Calculated properties

crystal & space group & system & method & minimum optical phonon frequency ω_min at the Γ point (imaginary modes negative) [1/cm] \\
\hline
Sn3C2Ge & Cmc21 & - & PET-MAD-S 1.6 (machine-learned potential) & 59.39 \\
zinc-blende SiGe & F-43m & -0.8% biaxial strain in the (110) plane & DFT-PBEsol & 409.2 \\